Computed values

- low-density a-InGaZnO4 (ρ = 5.53 g/cm³), In atom (neighbours O at 2.01, 2.16, 2.17, 2.22 and 2.29 Å; nearest metal In at 3.25 Å; 4.72 Å from the defect) at an O vacancy holding one H (charge 0; as H on metal; the missing O was bonded to 2 In and 1 Ga; nearest metals Ga at 1.7 Å, In at 2.6 Å, Ga at 2.9 Å, Zn at 3.2 Å and Ga at 3.5 Å): LAK on r2SCAN geometries (remark: a learned potential made the glass; it may ionize in a larger cell; this form is never the stable one in HSE06) s-projected atomic spin population (PAW sphere) 0.005 electrons, spin-up minus spin-down p occupancy of the atom's PAW sphere 0.002 electrons, on-site d spin population (PAW sphere) 0.000 electrons
- amorphous InGaZnO_x (In/Ga/Zn molar ratio 3/2/1), Zn atom (neighbours O at 1.93, 1.99, 2.01 and 2.12 Å; H at 1.68 Å; nearest metal In at 3.06 Å; 1.68 Å from the defect) at interstitial H (charge 0; as H on metal; nearest metals Zn at 1.7 Å, Ga at 2.5 Å, In at 2.8 Å, Ga at 2.9 Å and In at 2.9 Å): r2SCAN (remark: a learned potential made the glass; this form is never the stable one in HSE06) s-projected atomic spin population (PAW sphere) -0.014 electrons, spin-up minus spin-down p occupancy of the atom's PAW sphere 0.000 electrons, on-site d spin population (PAW sphere) 0.107 electrons
- amorphous InGaZnO_x (In/Ga/Zn molar ratio 1/2/1), In atom (neighbours O at 2.14, 2.14, 2.17, 2.18 and 2.23 Å; nearest metal Zn at 2.88 Å; 4.31 Å from the defect) at an O vacancy holding one H (charge 0; as H on metal; the missing O was bonded to 2 In, 1 Ga and 1 Zn; nearest metals In at 1.7 Å, Zn at 1.9 Å, Ga at 2.5 Å, In at 2.7 Å and Zn at 3.9 Å): LAK on r2SCAN geometries (remark: a learned potential made the glass; this form is never the stable one in HSE06) s-projected atomic spin population (PAW sphere) 0.003 electrons, spin-up minus spin-down p occupancy of the atom's PAW sphere -0.001 electrons, on-site d spin population (PAW sphere) 0.001 electrons
- a-InGaO (In:Ga = 1:2), In atom (neighbours O at 2.09, 2.10, 2.16, 2.16 and 2.19 Å; nearest metal Ga at 3.33 Å; 4.75 Å from the defect) at an O vacancy (charge +1; the missing O was bonded to 1 In and 2 Ga; nearest metals Ga at 1.8 Å, Ga at 1.9 Å, In at 2.0 Å, Ga at 3.0 Å and Ga at 3.3 Å): HSE06 on r2SCAN geometries (remark: a learned potential made the glass; this form is never the stable one in HSE06) s-projected atomic spin population (PAW sphere) 0.002 electrons, spin-up minus spin-down p occupancy of the atom's PAW sphere 0.001 electrons, on-site d spin population (PAW sphere) 0.000 electrons